DFT results

According to PBEsol, Hf₂CO (R-3m, #166) has an average DOS within approximately ±0.2 eV of the Fermi level of 0.262 states/eV per atom and a mean carrier speed at the Fermi energy of 6.863 10⁵ m/s.
At the PBEsol level, ZrTiPd₂Si₄ (Pm, #6) (biaxial ε_∥ = -2%, (100) plane) shows an average DOS within approximately ±0.2 eV of the Fermi level of 0.316 states/eV per atom, an energy relative to the unstrained structure of 7.271 meV per atom and a ⟨σ_∥⟩ (tension positive) of -3.678 GPa.
At the optB88-vdW level, a 2D form of SnMoSe₃Te shows an average DOS within approximately ±0.2 eV of the Fermi level of 0.409 states/eV per atom.
At the r2SCAN level, Pt2Mo-type VNi₂ (+1% uniaxial strain parallel to [100]) shows an average DOS within approximately ±0.2 eV of the Fermi level of 0.841 states/eV per atom, a mean carrier speed at the Fermi energy of 3.494 10⁵ m/s, an energy relative to the unstrained structure of 0.664 meV per atom and a σ (uniaxial, tension positive) of 1.778 GPa.